Relaxed structures from a DFT study of COOH adsorbed on Ru(10-15) precovered with 8.9 CO per nm²

They can include metastable forms and reference structures, such as a clean host or a free molecule. Learned potentials proposed many of the starting structures, and made any amorphous part.

A slab (C13HO14Ru80), relaxed in rev-vdW-DF2 with the first 40 atoms held:
108
Lattice="12.5651 0 0 -1.1695 10.7792 0 0 0 25" pbc="T T F"
Ru 6.883 0.747 6
Ru 6.591 3.442 6
Ru 6.299 6.136 6
Ru 6.006 8.831 6
Ru 0.308 0.034 6.134
Ru 0.016 2.728 6.134
Ru -0.276 5.423 6.134
Ru -0.569 8.118 6.134
Ru 4.544 1.856 6.803
Ru 4.252 4.551 6.803
Ru 3.96 7.246 6.803
Ru 3.667 9.941 6.803
Ru 10.535 1.143 6.937
Ru 10.242 3.838 6.937
Ru 9.95 6.533 6.937
Ru 9.657 9.227 6.937
Ru 2.498 0.271 7.607
Ru 2.205 2.966 7.607
Ru 1.913 5.661 7.607
Ru 1.621 8.355 7.607
Ru 8.196 2.252 7.741
Ru 7.903 4.947 7.741
Ru 7.611 7.642 7.741
Ru 7.318 10.337 7.741
Ru 0.159 1.381 8.411
Ru -0.134 4.075 8.411
Ru -0.426 6.77 8.411
Ru -0.718 9.465 8.411
Ru 6.149 0.667 8.544
Ru 5.857 3.362 8.544
Ru 5.564 6.057 8.544
Ru 5.272 8.752 8.544
Ru 10.385 2.49 9.214
Ru 10.092 5.185 9.214
Ru 9.8 7.88 9.214
Ru 9.508 10.574 9.214
Ru 3.81 1.777 9.348
Ru 3.518 4.471 9.348
Ru 3.225 7.166 9.348
Ru 2.933 9.861 9.348
Ru 8.338 0.9 10.003
Ru 8.049 3.6 9.994
Ru 7.747 6.294 9.999
Ru 7.471 8.993 9.993
Ru 1.766 0.194 10.123
Ru 1.456 2.887 10.122
Ru 1.175 5.577 10.124
Ru 0.878 8.276 10.115
Ru 6.002 2.007 10.765
Ru 5.707 4.717 10.764
Ru 5.416 7.394 10.77
Ru 5.116 10.108 10.771
Ru 11.969 1.3 10.921
Ru 11.686 3.993 10.919
Ru 11.376 6.687 10.883
Ru 11.1 9.363 10.928
Ru 3.935 0.429 11.636
Ru 3.611 3.118 11.577
Ru 3.331 5.824 11.632
Ru 3.051 8.519 11.573
Ru 9.616 2.412 11.697
Ru 9.341 5.102 11.684
Ru 9.049 7.79 11.697
Ru 8.755 10.493 11.715
Ru 1.348 4.24 12.321
Ru 1.544 1.557 12.434
Ru 0.976 6.896 12.432
Ru 0.743 9.639 12.417
Ru 7.599 0.829 12.463
Ru 7.321 3.524 12.539
Ru 7.007 6.213 12.463
Ru 6.753 8.913 12.546
Ru 10.874 10.684 13.145
Ru 11.773 2.676 13.211
Ru 11.527 5.32 13.176
Ru 11.199 8.035 13.221
Ru 5.284 1.906 13.312
Ru 4.958 4.66 13.311
Ru 4.713 7.303 13.318
Ru 4.428 10.047 13.331
C 10.182 6.498 14.217
C 1.355 9.827 14.208
C 10.698 1.535 14.338
C 1.638 1.968 14.304
C 1.367 6.659 14.286
C 7.464 8.998 14.31
C 7.909 3.605 14.352
C 6.044 0.684 14.783
C 4.806 3.262 14.799
C 11.608 4.087 14.784
C 5.46 6.019 14.771
C 4.423 8.647 14.843
O 9.354 6.396 15.045
C 11.251 8.889 15.061
O 9.974 1.19 15.182
O 11.089 10.145 15.159
O 1.632 9.934 15.325
O 1.757 2.148 15.441
O 1.618 6.528 15.407
O 7.858 9.047 15.392
O 8.229 3.645 15.457
O 6.483 0.734 15.871
O 4.504 3.216 15.93
O 5.909 6.061 15.854
O 11.609 4.065 15.954
O 4.229 8.615 15.999
O 11.456 8.201 16.173
H 11.447 8.812 16.947

A slab (C13HO14Ru80), relaxed in rev-vdW-DF2 with the first 40 atoms held:
108
Lattice="12.5651 0 0 -1.1695 10.7792 0 0 0 25" pbc="T T F"
Ru 6.883 0.747 6
Ru 6.591 3.442 6
Ru 6.299 6.136 6
Ru 6.006 8.831 6
Ru 0.308 0.034 6.134
Ru 0.016 2.728 6.134
Ru -0.276 5.423 6.134
Ru -0.569 8.118 6.134
Ru 4.544 1.856 6.803
Ru 4.252 4.551 6.803
Ru 3.96 7.246 6.803
Ru 3.667 9.941 6.803
Ru 10.535 1.143 6.937
Ru 10.242 3.838 6.937
Ru 9.95 6.533 6.937
Ru 9.657 9.227 6.937
Ru 2.498 0.271 7.607
Ru 2.205 2.966 7.607
Ru 1.913 5.661 7.607
Ru 1.621 8.355 7.607
Ru 8.196 2.252 7.741
Ru 7.903 4.947 7.741
Ru 7.611 7.642 7.741
Ru 7.318 10.337 7.741
Ru 0.159 1.381 8.411
Ru -0.134 4.075 8.411
Ru -0.426 6.77 8.411
Ru -0.718 9.465 8.411
Ru 6.149 0.667 8.544
Ru 5.857 3.362 8.544
Ru 5.564 6.057 8.544
Ru 5.272 8.752 8.544
Ru 10.385 2.49 9.214
Ru 10.092 5.185 9.214
Ru 9.8 7.88 9.214
Ru 9.508 10.574 9.214
Ru 3.81 1.777 9.348
Ru 3.518 4.471 9.348
Ru 3.225 7.166 9.348
Ru 2.933 9.861 9.348
Ru 8.338 0.899 9.998
Ru 8.053 3.599 9.99
Ru 7.748 6.293 9.991
Ru 7.473 8.992 9.993
Ru 1.767 0.192 10.131
Ru 1.467 2.878 10.131
Ru 1.181 5.585 10.114
Ru 0.886 8.285 10.11
Ru 5.997 2.008 10.787
Ru 5.706 4.715 10.787
Ru 5.406 7.391 10.778
Ru 5.11 10.105 10.779
Ru 11.961 1.313 10.927
Ru 11.677 3.998 10.915
Ru 11.379 6.679 10.883
Ru 11.099 9.367 10.933
Ru 3.64 3.13 11.567
Ru 3.04 8.51 11.59
Ru 3.923 0.421 11.69
Ru 9.638 2.402 11.681
Ru 9.35 5.109 11.671
Ru 3.348 5.817 11.692
Ru 9.053 7.795 11.69
Ru 8.769 10.493 11.695
Ru 1.266 4.224 12.336
Ru 0.698 9.599 12.315
Ru 1.509 1.496 12.359
Ru 0.961 6.95 12.415
Ru 7.626 0.818 12.47
Ru 7.373 3.524 12.526
Ru 7.039 6.231 12.463
Ru 6.755 8.91 12.54
Ru 10.937 10.696 13.14
Ru 11.774 2.641 13.193
Ru 11.503 5.331 13.185
Ru 11.207 8.047 13.207
Ru 5.356 1.918 13.384
Ru 5.078 4.644 13.39
Ru 4.767 7.336 13.363
Ru 4.46 10.019 13.357
C 3.515 1.224 13.6
C 3.133 4.659 13.551
O 2.522 1.242 14.322
C 8.038 3.602 14.309
O 2.2 4.382 14.302
C 10.202 6.477 14.264
C 1.289 7.079 14.291
C 7.523 9.012 14.281
C 10.856 1.561 14.489
C 6.399 0.631 14.678
C 5.695 6.125 14.748
C 11.706 4.194 14.798
C 5.056 3.239 14.946
C 4.39 8.665 14.88
C 11.351 8.923 15.042
O 9.396 6.43 15.114
O 11.326 10.19 15.129
O 10.209 1.192 15.38
O 8.394 3.639 15.404
O 1.53 7.135 15.418
O 7.94 9.072 15.354
O 6.967 0.69 15.707
O 6.204 6.176 15.806
O 11.813 4.095 15.956
O 4.156 8.65 16.029
O 4.865 3.23 16.098
O 11.457 8.233 16.167
H 11.493 8.855 16.931

A slab (C13HO14Ru80), relaxed in rev-vdW-DF2 with the first 40 atoms held:
108
Lattice="12.5651 0 0 -1.1695 10.7792 0 0 0 25" pbc="T T F"
Ru 6.883 0.747 6
Ru 6.591 3.442 6
Ru 6.299 6.136 6
Ru 6.006 8.831 6
Ru 0.308 0.034 6.134
Ru 0.016 2.728 6.134
Ru -0.276 5.423 6.134
Ru -0.569 8.118 6.134
Ru 4.544 1.856 6.803
Ru 4.252 4.551 6.803
Ru 3.96 7.246 6.803
Ru 3.667 9.941 6.803
Ru 10.535 1.143 6.937
Ru 10.242 3.838 6.937
Ru 9.95 6.533 6.937
Ru 9.657 9.227 6.937
Ru 2.498 0.271 7.607
Ru 2.205 2.966 7.607
Ru 1.913 5.661 7.607
Ru 1.621 8.355 7.607
Ru 8.196 2.252 7.741
Ru 7.903 4.947 7.741
Ru 7.611 7.642 7.741
Ru 7.318 10.337 7.741
Ru 0.159 1.381 8.411
Ru -0.134 4.075 8.411
Ru -0.426 6.77 8.411
Ru -0.718 9.465 8.411
Ru 6.149 0.667 8.544
Ru 5.857 3.362 8.544
Ru 5.564 6.057 8.544
Ru 5.272 8.752 8.544
Ru 10.385 2.49 9.214
Ru 10.092 5.185 9.214
Ru 9.8 7.88 9.214
Ru 9.508 10.574 9.214
Ru 3.81 1.777 9.348
Ru 3.518 4.471 9.348
Ru 3.225 7.166 9.348
Ru 2.933 9.861 9.348
Ru 8.336 0.899 9.998
Ru 8.05 3.6 9.995
Ru 7.752 6.292 10
Ru 7.471 8.991 9.989
Ru 1.765 0.198 10.122
Ru 1.462 2.889 10.114
Ru 1.182 5.579 10.12
Ru 0.88 8.28 10.122
Ru 5.991 2.005 10.781
Ru 5.705 4.715 10.763
Ru 5.408 7.395 10.78
Ru 5.12 10.105 10.777
Ru 11.962 1.308 10.916
Ru 11.685 3.995 10.916
Ru 11.376 6.679 10.883
Ru 11.095 9.367 10.927
Ru 3.611 3.109 11.588
Ru 3.34 5.828 11.646
Ru 3.057 8.5 11.564
Ru 3.923 0.427 11.684
Ru 9.621 2.414 11.692
Ru 9.348 5.103 11.685
Ru 9.057 7.784 11.691
Ru 8.755 10.494 11.707
Ru 1.345 4.243 12.315
Ru 1.524 1.575 12.416
Ru 0.981 6.894 12.424
Ru 0.664 9.631 12.353
Ru 7.626 0.843 12.463
Ru 7.328 3.519 12.54
Ru 7.005 6.216 12.465
Ru 6.785 8.89 12.54
Ru 10.885 10.694 13.137
Ru 11.768 2.677 13.212
Ru 11.527 5.338 13.185
Ru 11.217 8.035 13.204
Ru 5.34 1.929 13.344
Ru 4.964 4.643 13.324
Ru 4.747 7.281 13.333
Ru 4.472 10.016 13.377
C 2.53 10.169 13.57
C 1.709 1.874 14.302
C 7.977 3.637 14.33
C 10.281 6.463 14.326
C 1.435 6.717 14.27
C 7.51 8.987 14.297
O 1.592 9.927 14.324
C 10.754 1.553 14.401
C 6.309 0.734 14.712
C 4.879 3.271 14.835
C 11.73 4.079 14.78
C 5.526 5.999 14.763
C 4.449 8.678 14.899
C 11.445 8.918 15.022
O 11.257 10.169 15.126
O 9.495 6.434 15.195
O 10.069 1.186 15.267
O 1.862 2.006 15.439
O 8.329 3.695 15.424
O 1.722 6.604 15.383
O 7.91 9.044 15.377
O 6.838 0.784 15.761
O 6.002 6.051 15.837
O 11.816 4.079 15.948
O 4.613 3.202 15.975
O 4.231 8.564 16.042
O -0.794 8.247 16.114
H -0.736 8.868 16.878

A slab (C13HO14Ru80), relaxed in rev-vdW-DF2 with the first 40 atoms held:
108
Lattice="12.5651 0 0 -1.1695 10.7792 0 0 0 25" pbc="T T F"
Ru 6.883 0.747 6
Ru 6.591 3.442 6
Ru 6.299 6.136 6
Ru 6.006 8.831 6
Ru 0.308 0.034 6.134
Ru 0.016 2.728 6.134
Ru -0.276 5.423 6.134
Ru -0.569 8.118 6.134
Ru 4.544 1.856 6.803
Ru 4.252 4.551 6.803
Ru 3.96 7.246 6.803
Ru 3.667 9.941 6.803
Ru 10.535 1.143 6.937
Ru 10.242 3.838 6.937
Ru 9.95 6.533 6.937
Ru 9.657 9.227 6.937
Ru 2.498 0.271 7.607
Ru 2.205 2.966 7.607
Ru 1.913 5.661 7.607
Ru 1.621 8.355 7.607
Ru 8.196 2.252 7.741
Ru 7.903 4.947 7.741
Ru 7.611 7.642 7.741
Ru 7.318 10.337 7.741
Ru 0.159 1.381 8.411
Ru -0.134 4.075 8.411
Ru -0.426 6.77 8.411
Ru -0.718 9.465 8.411
Ru 6.149 0.667 8.544
Ru 5.857 3.362 8.544
Ru 5.564 6.057 8.544
Ru 5.272 8.752 8.544
Ru 10.385 2.49 9.214
Ru 10.092 5.185 9.214
Ru 9.8 7.88 9.214
Ru 9.508 10.574 9.214
Ru 3.81 1.777 9.348
Ru 3.518 4.471 9.348
Ru 3.225 7.166 9.348
Ru 2.933 9.861 9.348
Ru 8.349 0.905 10.012
Ru 8.068 3.613 10.012
Ru 7.767 6.295 10.011
Ru 7.47 8.986 10.018
Ru 1.762 0.19 10.12
Ru 1.459 2.891 10.12
Ru 1.175 5.577 10.117
Ru 0.88 8.27 10.107
Ru 5.988 2.008 10.759
Ru 5.699 4.709 10.761
Ru 5.409 7.406 10.766
Ru 5.119 10.106 10.769
Ru 11.947 1.279 10.904
Ru 11.689 4.002 10.941
Ru 11.368 6.7 10.909
Ru 11.113 9.376 10.946
Ru 3.939 0.45 11.612
Ru 3.633 3.112 11.559
Ru 3.33 5.798 11.604
Ru 3.044 8.509 11.574
Ru 9.631 2.412 11.707
Ru 9.33 5.12 11.84
Ru 8.743 10.502 11.788
Ru 9.068 7.782 11.877
Ru 1.316 4.236 12.323
Ru 1.574 1.564 12.428
Ru 1.048 6.902 12.443
Ru 0.781 9.62 12.411
Ru 7.556 0.831 12.461
Ru 7.293 3.492 12.542
Ru 6.922 6.201 12.466
Ru 6.578 8.906 12.503
Ru 11.816 2.663 13.205
Ru 11.632 5.303 13.169
Ru 11.368 8.062 13.176
Ru 10.988 10.725 13.229
Ru 5.272 1.911 13.318
Ru 4.917 4.633 13.323
Ru 4.654 7.31 13.331
C 8.496 9.164 13.331
Ru 4.402 10.04 13.336
C 9.248 6.411 13.512
C 1.382 9.761 14.218
C 1.744 1.899 14.304
C 7.923 3.437 14.344
O 8.092 6.327 14.33
O 10.338 6.583 14.29
C 1.477 6.655 14.284
C 10.99 1.204 14.429
O 8.196 9.058 14.517
C 5.974 0.659 14.805
C 4.777 3.252 14.82
C 11.555 3.887 14.769
C 5.197 5.985 14.839
H 8.016 7.193 14.827
C 11.038 9.53 14.809
C 4.502 8.658 14.874
O 1.653 9.841 15.338
O 10.276 1.109 15.35
O 1.857 2.063 15.443
O 8.271 3.412 15.44
O 1.716 6.516 15.407
O 6.386 0.732 15.9
O 11.441 4.046 15.921
O 4.493 3.184 15.954
O 5.543 6.009 15.959
O 4.405 8.663 16.041
O 11.015 9.303 15.953

A slab (C12O12Ru80), relaxed in rev-vdW-DF2 with the first 40 atoms held:
104
Lattice="12.5651 0 0 -1.1695 10.7792 0 0 0 25" pbc="T T F"
Ru 6.883 0.747 6
Ru 6.591 3.442 6
Ru 6.299 6.136 6
Ru 6.006 8.831 6
Ru 0.308 0.034 6.134
Ru 0.016 2.728 6.134
Ru -0.276 5.423 6.134
Ru -0.569 8.118 6.134
Ru 4.544 1.856 6.803
Ru 4.252 4.551 6.803
Ru 3.96 7.246 6.803
Ru 3.667 9.941 6.803
Ru 10.535 1.143 6.937
Ru 10.242 3.838 6.937
Ru 9.95 6.533 6.937
Ru 9.657 9.227 6.937
Ru 2.498 0.271 7.607
Ru 2.205 2.966 7.607
Ru 1.913 5.661 7.607
Ru 1.621 8.355 7.607
Ru 8.196 2.252 7.741
Ru 7.903 4.947 7.741
Ru 7.611 7.642 7.741
Ru 7.318 10.337 7.741
Ru 0.159 1.381 8.411
Ru -0.134 4.075 8.411
Ru -0.426 6.77 8.411
Ru -0.718 9.465 8.411
Ru 6.149 0.667 8.544
Ru 5.857 3.362 8.544
Ru 5.564 6.057 8.544
Ru 5.272 8.752 8.544
Ru 10.385 2.49 9.214
Ru 10.092 5.185 9.214
Ru 9.8 7.88 9.214
Ru 9.508 10.574 9.214
Ru 3.81 1.777 9.348
Ru 3.518 4.471 9.348
Ru 3.225 7.166 9.348
Ru 2.933 9.861 9.348
Ru 8.341 0.903 10.003
Ru 8.05 3.6 9.991
Ru 7.755 6.297 10.005
Ru 7.466 8.991 9.987
Ru 1.77 0.188 10.119
Ru 1.461 2.891 10.122
Ru 1.176 5.575 10.129
Ru 0.884 8.278 10.114
Ru 6 2.007 10.767
Ru 5.707 4.716 10.765
Ru 5.415 7.396 10.766
Ru 5.118 10.108 10.768
Ru 11.969 1.285 10.912
Ru 11.688 3.995 10.906
Ru 11.38 6.701 10.912
Ru 11.08 9.381 10.899
Ru 3.936 0.422 11.639
Ru 3.626 3.126 11.573
Ru 3.342 5.811 11.631
Ru 3.052 8.519 11.571
Ru 9.628 2.413 11.702
Ru 9.338 5.098 11.702
Ru 9.051 7.794 11.723
Ru 8.757 10.496 11.725
Ru 1.333 4.228 12.329
Ru 1.576 1.563 12.428
Ru 1.001 6.891 12.432
Ru 0.702 9.615 12.438
Ru 7.602 0.828 12.461
Ru 7.336 3.524 12.54
Ru 7.017 6.217 12.46
Ru 6.751 8.912 12.535
Ru 11.228 7.988 13.114
Ru 10.921 10.771 13.111
Ru 11.806 2.648 13.199
Ru 11.522 5.338 13.199
Ru 5.297 1.907 13.32
Ru 4.983 4.662 13.316
Ru 4.71 7.3 13.313
Ru 4.413 10.051 13.324
C 1.471 6.527 14.248
C 1.843 1.912 14.289
C 8.002 3.6 14.326
C 7.433 8.992 14.314
C 0.998 9.629 14.319
C 11.021 1.24 14.44
C 10.458 6.548 14.445
C 6.051 0.661 14.783
C 4.907 3.276 14.822
C 11.614 3.982 14.769
C 5.493 6.047 14.762
C 4.311 8.648 14.82
O 10.378 1.027 15.396
O 1.994 2.09 15.42
O 8.369 3.643 15.417
O 1.746 6.322 15.352
O 9.782 6.618 15.401
O 7.807 9.034 15.402
O 1.158 9.64 15.463
O 5.958 6.101 15.838
O 6.502 0.706 15.866
O 11.632 3.99 15.938
O 4.668 3.244 15.968
O 4.029 8.602 15.957
